compound & space group & case & method & average nearest-neighbour interatomic distance [Å] & z$_{max}$ − z$_{min}$ of the atomic positions [Å] & lattice parameter a [Å] & b [Å] \\
\hline
ZrSnS4 & Pmc21 & sheet, 1 layer & HSE06+D3 & 2.547 & 2.911 & 3.644 & 6.399 \\